Computed values

compound, symmetry, case, theory, displacement of Si from the lattice site [Å]
β-Ga2O3, "C2/m, No. 12", "Si_O, 3-fold O site (2 tetrahedral Ga neighbors), q = 0, off-site Si configuration", DFT-r2SCAN, 0.66